Computed values

When an isolated Mo⁰–Mo⁰ atom pair (state: lowest found, ratio: interaction energy / unscreened nuclear repulsion energy) is calculated with scalar-relativistic r2SCAN (remark: not checked against measurements), the screening function Φ(R = 1.3 Å) is 0.00173, the screening function Φ(R = 1.4 Å) is 0.000972, the screening function Φ(R = 1.5 Å) is 0.000471, the screening function Φ(R = 1.6 Å) is 0.000156, the screening function Φ(R = 1.8 Å) is -0.000126 and the screening function Φ(R = 2 Å) is -0.000197.
We ran scalar-relativistic r2SCAN on an isolated pair of neutral Hf atoms (lowest electronic state found, the interaction energy over the bare nuclei's repulsion) (remark: not checked against measurements) and found that its screening function Φ(R = 0.4 Å) is 0.0528, its screening function Φ(R = 0.45 Å) is 0.0412, its screening function Φ(R = 0.5 Å) is 0.0324, its screening function Φ(R = 0.6 Å) is 0.0199, its screening function Φ(R = 0.7 Å) is 0.0124 and its screening function Φ(R = 0.8 Å) is 0.00796.
When a pair of neutral Ca and Xe atoms in vacuum (state: lowest found, ratio: interaction energy / unscreened nuclear repulsion energy) is calculated with scalar-relativistic r2SCAN (remark: not checked against measurements), the screening function Φ(R = 0.25 Å) is 0.177, the screening function Φ(R = 0.3 Å) is 0.138, the screening function Φ(R = 0.35 Å) is 0.108, the screening function Φ(R = 0.4 Å) is 0.0873, the screening function Φ(R = 0.45 Å) is 0.0716 and the screening function Φ(R = 0.5 Å) is 0.0595.
When a pair of neutral Ar and Tl atoms in vacuum (state: lowest found, ratio: interaction energy / unscreened nuclear repulsion energy) is calculated with scalar-relativistic r2SCAN (remark: not checked against measurements; lacks spin-orbit coupling, which matters here), the screening function Φ(R = 2.8 Å) is 2.75e-05, the screening function Φ(R = 3 Å) is 9.29e-06 and the screening function Φ(R = 3.25 Å) is -9.04e-07.
We ran scalar-relativistic r2SCAN on an isolated pair of neutral Ba and Pt atoms (lowest electronic state found, the interaction energy over the bare nuclei's repulsion) (remark: not checked against measurements; lacks spin-orbit coupling, which matters here) and found that its screening function Φ(R = 2 Å) is -8.53e-05 and its screening function Φ(R = 2.2 Å) is -0.000165.
We ran scalar-relativistic r2SCAN on a pair of neutral B and Pd atoms in vacuum (state: lowest found, ratio: interaction energy / unscreened nuclear repulsion energy) (remark: not checked against measurements) and found that its screening function Φ(R = 0.125 Å) is 0.397, its screening function Φ(R = 0.15 Å) is 0.345, its screening function Φ(R = 0.2 Å) is 0.272, its screening function Φ(R = 0.25 Å) is 0.217, its screening function Φ(R = 0.3 Å) is 0.171 and its screening function Φ(R = 0.35 Å) is 0.136.
When an isolated pair of neutral He and Be atoms (lowest electronic state found, the interaction energy over the bare nuclei's repulsion) is calculated with scalar-relativistic r2SCAN (remark: not checked against measurements), the screening function Φ(R = 1.2 Å) is 0.0272, the screening function Φ(R = 1.3 Å) is 0.0238, the screening function Φ(R = 1.4 Å) is 0.0212, the screening function Φ(R = 1.5 Å) is 0.0190, the screening function Φ(R = 1.6 Å) is 0.0170 and the screening function Φ(R = 1.8 Å) is 0.0131.
When a pair of neutral Mn and Br atoms in vacuum (state: lowest found, ratio: interaction energy / unscreened nuclear repulsion energy) is calculated with scalar-relativistic r2SCAN (remark: not checked against measurements), the screening function Φ(R = 0.6 Å) is 0.0384, the screening function Φ(R = 0.7 Å) is 0.0268, the screening function Φ(R = 0.8 Å) is 0.0186, the screening function Φ(R = 0.9 Å) is 0.0128, the screening function Φ(R = 1 Å) is 0.00881 and the screening function Φ(R = 1.1 Å) is 0.00616.
When a pair of neutral C and Y atoms in vacuum (state: lowest found, ratio: interaction energy / unscreened nuclear repulsion energy) is calculated with scalar-relativistic r2SCAN (remark: not checked against measurements), the screening function Φ(R = 0.9 Å) is 0.0172, the screening function Φ(R = 1 Å) is 0.0111, the screening function Φ(R = 1.1 Å) is 0.00691, the screening function Φ(R = 1.2 Å) is 0.00401, the screening function Φ(R = 1.3 Å) is 0.00202 and the screening function Φ(R = 1.4 Å) is 0.000627.
When an isolated pair of neutral Te and Ta atoms (lowest electronic state found, the interaction energy over the bare nuclei's repulsion) is calculated with scalar-relativistic r2SCAN (remark: not checked against measurements; lacks spin-orbit coupling, which matters here), the screening function Φ(R = 1.1 Å) is 0.00386, the screening function Φ(R = 1.2 Å) is 0.00278, the screening function Φ(R = 1.3 Å) is 0.00199, the screening function Φ(R = 1.4 Å) is 0.00143, the screening function Φ(R = 1.5 Å) is 0.000998 and the screening function Φ(R = 1.6 Å) is 0.000673.
When a pair of neutral Cu and Nb atoms in vacuum (state: lowest found, ratio: interaction energy / unscreened nuclear repulsion energy) is calculated with scalar-relativistic r2SCAN (remark: not checked against measurements), the screening function Φ(R = 0.3 Å) is 0.135, the screening function Φ(R = 0.35 Å) is 0.105, the screening function Φ(R = 0.4 Å) is 0.0837, the screening function Φ(R = 0.45 Å) is 0.0670, the screening function Φ(R = 0.5 Å) is 0.0545 and the screening function Φ(R = 0.6 Å) is 0.0360.
We ran scalar-relativistic r2SCAN on an isolated pair of neutral C and Ta atoms (lowest electronic state found, the interaction energy over the bare nuclei's repulsion) (remark: not checked against measurements; lacks spin-orbit coupling, which matters here) and found that its screening function Φ(R = 1.4 Å) is -0.000300 and its screening function Φ(R = 1.5 Å) is -0.000880.
We ran scalar-relativistic r2SCAN on a pair of neutral K and Co atoms in vacuum (state: lowest found, ratio: interaction energy / unscreened nuclear repulsion energy) (remark: not checked against measurements) and found that its screening function Φ(R = 0.2 Å) is 0.262, its screening function Φ(R = 0.25 Å) is 0.204, its screening function Φ(R = 0.3 Å) is 0.158, its screening function Φ(R = 0.35 Å) is 0.123, its screening function Φ(R = 0.4 Å) is 0.0982 and its screening function Φ(R = 0.45 Å) is 0.0801.
When an isolated pair of neutral Mo and Ta atoms (lowest electronic state found, the interaction energy over the bare nuclei's repulsion) is calculated with scalar-relativistic r2SCAN (remark: not checked against measurements), the screening function Φ(R = 0.8 Å) is 0.0109, the screening function Φ(R = 0.9 Å) is 0.00725 and the screening function Φ(R = 1 Å) is 0.00477.
When a pair of neutral Mg and La atoms in vacuum (state: lowest found, ratio: interaction energy / unscreened nuclear repulsion energy) is calculated with scalar-relativistic r2SCAN (remark: not checked against measurements), the screening function Φ(R = 0.6 Å) is 0.0443, the screening function Φ(R = 0.7 Å) is 0.0313 and the screening function Φ(R = 0.8 Å) is 0.0220.
We ran scalar-relativistic r2SCAN on a pair of neutral Zn and Te atoms in vacuum (state: lowest found, ratio: interaction energy / unscreened nuclear repulsion energy) (remark: not checked against measurements) and found that its screening function Φ(R = 0.7 Å) is 0.0229, its screening function Φ(R = 0.8 Å) is 0.0160, its screening function Φ(R = 0.9 Å) is 0.0109, its screening function Φ(R = 1 Å) is 0.00739, its screening function Φ(R = 1.1 Å) is 0.00502 and its screening function Φ(R = 1.2 Å) is 0.00345.